First-principles data

Calculations on RbHgTe (Imm2) with r2SCAN+rVV10 yield a plasma frequency ω_p of 0.63 eV, an rms Fermi velocity ⟨v_F²⟩^(1/2) of 4.79 ×10⁵ m/s, a ρ_0 × λ of 631 ×10⁻¹⁶ Ω m², a minimum unscreened plasma frequency of 0.51 eV, a ħω_p (max) of 0.73 eV and a ρλ along the most favorable axis of 456 ×10⁻¹⁶ Ω m².
With r2SCAN, we obtain for Rb3AsO3 (P2_13) an occupation n_4p per Rb atom of 6.0, an occupied Rb 4p band center relative to the valence band maximum of -10.53 eV, an occupation n_4s per As atom of 1.1, an occupied As 4s band center relative to the valence band maximum of -7.08 eV, an occupation n_4p per As atom of 1.9 and an occupied As 4p band center relative to the valence band maximum of -3.35 eV.
With r2SCAN, we obtain for Y2Ag2Al3 (C2/m) a nearest-neighbour Al–Al distance of 2.66 angstrom, a minimum Ag–Al interatomic distance of 2.67 angstrom and a minimum Y–Ag interatomic distance of 3.07 angstrom.
With r2SCAN, we obtain for SrLaPdAu (Amm2) a minimum Pd–Au interatomic distance of 2.98 angstrom, a minimum La–Pd interatomic distance of 3.14 angstrom and a minimum Sr–Pd interatomic distance of 3.15 angstrom.
With r2SCAN+rVV10 shifted to the HSE06 gap, we obtain for KFeAs (P4/nmm) a long-wavelength index of refraction of 3.03, an ε_∞ of 9.18, a refractive index at a wavelength of 589 nm of 4.29, a long-wavelength birefringence of 0.716, a birefringence at 589 nm of 2.634 and a direct absorption onset at α = 1 μm⁻¹ of 1.46 eV.
With r2SCAN, we obtain for Ca3Pd4Bi2 (C2/m) a reflectance (λ = 450 nm) of 41 %, a reflectance (λ = 550 nm) of 50 %, a reflectance (λ = 633 nm) of 53 % and a reflectance (λ = 650 nm) of 53 %.
With r2SCAN, we obtain for Sr3BiO3Cl3 (Pnma) an occupation n_6s per Bi atom of 1.6, an occupied Bi 6s band center relative to the valence band maximum of -7.63 eV, an occupation n_6p per Bi atom of 1.6, an occupied Bi 6p band center relative to the valence band maximum of -2.25 eV, an occupation n_2p per O atom of 5.2 and an occupied O 2p band center relative to the valence band maximum of -1.06 eV.
Calculations on Fe5B3 (I4/mcm) with r2SCAN yield a d ln M/d ln V of 0.95 and a bulk modulus −V(∂P/∂V) of 228 GPa.
With r2SCAN, we obtain for BaRh5P2 (Immm) an interband ε_2 at 0.5 eV of 33, an interband ε_2 at 0.75 eV of 42, an interband ε_2 at 1 eV of 45, an interband ε_2 at 1.25 eV of 36, an interband ε_2 at 1.5 eV of 31 and an interband ε_2 at 2 eV of 22.
With r2SCAN, we obtain for ordered Ta0.5Nb0.5Ni7 (P4/mmm) a ρλ along the worst axis of 30.2 ×10⁻¹⁶ Ω m² and a spin polarisation of the current of 23 %.
With r2SCAN+U+rVV10, we obtain for Hg2V3Br8 (C2/m) a formation energy per atom of -0.83 eV atom⁻¹.
Calculations on tin-119 Mössbauer spectra of Ba2Pd4AlSn (P-3m1) with r2SCAN yield an isomeric shift of Sn referred to CaSnO3 or SnO2 of 1.65 mm/s, a tin quadrupole splitting Δ of -1.29 mm/s, an EFG tensor eigenvalue V_zz for Sn of 15.5 ×10²¹ V/m² and an asymmetry parameter η of the Sn EFG tensor of 0.00.